| Crystal | Symmetry | Functional | HISS-predicted energy gap [eV] | Calculated difference between the lowest direct and fundamental band gaps (E_dir − E_g) in HISS [eV] |
|---|---|---|---|---|
| monoclinic ordered Sr₀.₅Ca₀.₅O₂ | #12 | HISS | 5.80 | 0.00 |